When barium tritelluride (BaTe3) [P-42_1m, no. 113] is calculated with GGA-PBEsol (remark: doubtful), the zero-frequency electronic refractive index (directional average) is 4.247.